Computed values

Compound, Symmetry, Theory, Harmonic average of the effective mass of holes over crystal directions [mₑ]
Y3ScIn2N6, Pmmm, DFT-HSE06, 0.406